First-principles data

InYAl<sub>2</sub>N<sub>4</sub> [#156], under biaxial strain of -1.5% in the (0001) plane; PET-OMat-S (machine-learned potential); strain-induced change in total energy 4.748 meV atom⁻¹; average in-plane stress (tensile positive) -3.792 GPa
YScTi<sub>4</sub>Co<sub>2</sub> [#6]; PBEsol; average DOS within approximately ±0.2 eV of the Fermi level 1.277 states/eV per atom